First-principles data

PBE+D3(BJ) predicts that WSTe [P-6m2] (+2.4% biaxial strain in the (0001) plane) has a V/N of 21 Å^3/atom.

DFT-PBEsol predicts that ordered Sn0.5Ge2.5N4 [R-3m] (remark: doubtful) has a harmonic mean of the directional hole effective masses of 0.806 m0.

EAM (force field) gives Ti3MoAl8 [Imm2] an isotropic shear modulus μ (Hill approximation) of 20.96 GPa, a VRH-averaged elastic modulus E of 55.88 GPa, an isotropic Poisson ratio (VRH) of 0.333, an aggregate compressional wave velocity V_P of 4.764 km s⁻¹, a shear sound speed (polycrystalline) of 2.385 km s⁻¹ and a Debye temperature from elastic constants of 309.1 K.

PET-MAD-S 1.6 (machine-learned potential) predicts that GeSb2SeTe3 [R3m] (-1.2% [0001] uniaxial strain) has a V/N of 28 Å^3/atom.

DFT-PBEsol predicts that Zn3O4 [Fd-3m] has a V/N of 11 Å^3/atom.

DFT-PBEsol predicts that ordered CdHf0.5Zr0.5O3 [Fm-3m] has a ΔH_f of -2.2 eV atom⁻¹.

DFT-r2SCAN gives ordered SrHf0.5Ti0.5O3 [Amm2] (initial symmetry: Cm (No. 8)) a V/N of 13 Å^3/atom.

MACE-MPA-0 (machine-learned potential) predicts that Mg3Zn4O7 [R3m] (R3m-ordered, unlike-pair fraction 29%) has a ΔH_f of -2.1 eV atom⁻¹.